At the LAK on r²SCAN geometries level, a Zn atom (neighbours O at 1.82, 1.89 and 2.06 Å; nearest metal Ga at 2.97 Å; 1.95 Å from the defect) at an O vacancy (charge +2; the missing O was bonded to 1 In, 1 Ga and 2 Zn; nearest metals Zn at 2.0 Å, Ga at 2.1 Å, Zn at 2.1 Å, In at 2.9 Å and Zn at 3.1 Å) in reduced-density amorphous InGaZnO4 (ρ = 4.75 g cm⁻³) (remark: such values missed their lab check; a learned potential made the glass; the sign means little, as η is near 1) shows a nuclear quadrupole coupling constant C_Q of ⁶⁷Zn of 47.2 MHz and an asymmetry parameter η of the electric field gradient tensor of 0.91.